Simulation summary

With r²SCAN, we obtain for In20Sn3N24 (space group P31m) a magnetic moment of 0.00 μB per atom.
With r²SCAN, we obtain for Cu3Ga (space group P63/mmc) a magnetic moment of 0.00 μB per atom.
With r2SCAN+rVV10, we obtain for SnZnCs2S4 (space group #70) a magnetic moment of 0.00 μB per atom.
With HSEsol, we obtain for Ba3Ge4Te (space group #140) a magnetic moment of 0.00 μB per atom.
Calculations on Y6Al2N (space group Fm-3m) with r2SCAN+rVV10 yield a magnetic moment of 0.00 μB per atom.
Calculations on HoBeSi (space group P-6m2) with r²SCAN (remark: 4f moments left out) yield a magnetic moment of 0.00 μB per atom.
With r²SCAN, we obtain for Hf2CdCaO6 (space group #11) a magnetic moment of 0.00 μB per atom.
With r2SCAN+rVV10, we obtain for Bi4Ag3CaBa8O24 (space group #221) a magnetic moment of 0.04 μB per atom.